Within r²SCAN, Sr2OI2 (space group Ibam) (+2% biaxial strain parallel to (100)) is found to have a longest distance from O to its first shell of neighbours of 2.390 Å and a strain normal to the (100) plane of -3.057 %.
Sr2SnO4 (space group Cmce) (-3% biaxial strain parallel to (100)) was studied in HSE06, where its longest distance from O to its first shell of neighbours equals 2.043 Å and its strain normal to the (100) plane equals 2.514 %.